DFT results

r²SCAN+rVV10 run on Rb2CuBr3Cl in Immm finished: ΔHf = -1.41 eV/atom